According to PET-OMat-S (machine-learned potential), ZrHf2Nb2N5 (Imm2) has a volume of 11.5 Å³ per atom.

According to PET-OMat-S (machine-learned potential), Sr2CdTeO6 (C2/m) has a volume of 14.3 Å³ per atom.

At the GLLB-SC level, TiSn4S10 (P-3m1) shows a mean electron effective mass of 1.02 electron masses.

According to r²SCAN, TiVO4 (Cmmm) has a density of states within about 0.2 eV of the Fermi level of 0.445 states/eV per atom, a spin polarisation near the Fermi level of 100 % and a largest spin moment on one atom of 0.889 μB.

At the PBEsol level, Zr2AgNi (P4/mmm) shows a bulk modulus of 124 GPa.

According to LDA, GeY2O4 (I4/mmm) (remark: doubtful: it includes the strain energy of another functional's geometry) has a formation energy of -2.61 eV per atom.

At the HSE06@PBE level, BiGaO3 (C2/m) (+0.8% uniaxial strain along [001]) shows a calculated smallest direct gap of 2.829 eV.

At the MACE-MPA-0 (machine-learned potential) level, ordered InP0.25As0.75 (R3m) shows an elastic constant C44 of 19.23 GPa.